{"formula": "KCrS2", "sg": "P-3m1", "xc": "HSEsol", "magnetic moment per atom [μB per atom]": 0.75}
{"formula": "intermetallic CoNi", "sg": "No. 12", "xc": "mBEEF", "magnetic moment per atom [μB per atom]": 1.27, "experiment": "Co0.5Ni0.5 (alloy, fcc, Fm-3m): saturation moment per atom = 1.173 μB (298 K)"}